Computed values

Compound; Space group; Functional; Average electron effective mass [m_e]
Tl₂HfCl₆; Fm3̄m, No. 225; r²SCAN; 2.33
schafarzikite-type MgSb₂O₄; -; r²SCAN; 1.02
Ca₂MnZnSb₂F₂; R3m, No. 160; r²SCAN; 1.18
NaCaSb; Pnma, No. 62; r²SCAN; 0.68